{"formula": "BaV2O6", "sg": "Ccce", "xc": "G0W0 from r2SCAN (with r2SCAN's spin-orbit coupling added)", "calculated lowest direct energy gap at the G0W0 level including spin–orbit interaction [eV]": 4.17, "smallest vertical gap minus band gap by single-shot GW including spin-orbit effects [eV]": 0.00}
{"formula": "Pb3Hf2S7", "sg": "Cmc2_1", "xc": "G0W0 from r2SCAN (with r2SCAN's spin-orbit coupling added)", "calculated lowest direct energy gap at the G0W0 level including spin–orbit interaction [eV]": 2.29, "smallest vertical gap minus band gap by single-shot GW including spin-orbit effects [eV]": 0.06}